First-principles data

According to PET-OMat-S (machine-learned potential), rhombohedral In3Al2N2P3 (R3m) has a volume of 19.8 Å³/atom.